Simulation summary

Sr$_{2}$CaTaO$_{6}$ in #14 by DFT (r2SCAN) -> density of states N(E) averaged over approximately E$_{F}$ ± 0.4 eV 0.985 states/eV per atom
Hf6PdAs2 in P31m, Ta substituting for Hf (4-fold site), 1 in 18 by DFT (PBEsol) -> density of states N(E) averaged over approximately E$_{F}$ ± 0.4 eV 0.613 states/eV per atom
Nb$_{4}$GaC$_{3}$ in #194, hafnium at the niobium position (Hf$_\text{Nb}$) (3-fold site), dopant: Hf, 4.17% by rev-vdW-DF2 -> density of states N(E) averaged over approximately E$_{F}$ ± 0.4 eV 0.282 states/eV per atom
TiCuAl in Amm2, neutral Cu-on-Ti antisite (next to 5 Al, 7 Cu and 4 Ti), 36-atom cell by DFT (r2SCAN) -> density of states N(E) averaged over approximately E$_{F}$ ± 0.4 eV 0.536 states/eV per atom, spin polarization near the Fermi level -3.23 %, total magnetic moment per cell 12.86 μB, maximum spin magnetic moment on a single atom 1.166 μB
Pt2Ni3Cu5 in P-6m2, Au substituting for Ni (site 2 of 2), 16.7% Au by hybrid DFT (HSE06) -> density of states N(E) averaged over approximately E$_{F}$ ± 0.4 eV 0.287 states/eV per atom, maximum spin magnetic moment on a single atom 1.248 μB
Sc2V2GeSi in P4mm, neutral Sc-on-V antisite, 24-atom cell by DFT (LDA) -> density of states N(E) averaged over approximately E$_{F}$ ± 0.4 eV 0.876 states/eV per atom, total magnetic moment per cell 0.000 μB, maximum spin magnetic moment on a single atom 0.000 μB
YFeSi in #129, titanium at the yttrium position (Ti$_\text{Y}$), 1 in every 8 substituted by DFT (PBEsol) -> density of states N(E) averaged over approximately E$_{F}$ ± 0.4 eV 0.893 states/eV per atom
Hf$_{4}$MoC$_{5}$ in #166, zirconium at the hafnium position (Zr$_\text{Hf}$) (site 1 of 2), 1 in every 16 substituted by DFT (r2SCAN) (remark: doubtful: the cells may differ in a second way, such as a distortion that only some of them made, so their differences needn't come from the stated change) -> density of states N(E) averaged over approximately E$_{F}$ ± 0.4 eV 0.205 states/eV per atom
L12 TiIr$_{3}$ in #221, vanadium at the iridium position, 1 in every 24 substituted by r2SCAN+SOC -> density of states N(E) averaged over approximately E$_{F}$ ± 0.4 eV 0.696 states/eV per atom
ScZn2Ga in P4/mmm, In substituting for Ga, 1 in 8 by DFT (PBEsol) -> density of states N(E) averaged over approximately E$_{F}$ ± 0.4 eV 0.549 states/eV per atom
La$_{6}$As$_{2}$SbBi$_{3}$ in #2 by hybrid DFT (HSE06) -> density of states N(E) averaged over approximately E$_{F}$ ± 0.4 eV 0.104 states/eV per atom
Ti$_{5}$Se$_{4}$ in #87, cerium at the titanium position (Ce$_\text{Ti}$) (12-fold site), 1 in every 15 substituted by hybrid DFT (HSE06) -> density of states N(E) averaged over approximately E$_{F}$ ± 0.4 eV 0.494 states/eV per atom